Sc2PtPdGa4 in Amm2; r²SCAN; DOS within ~0.2 eV of EF 0.361 states/eV per atom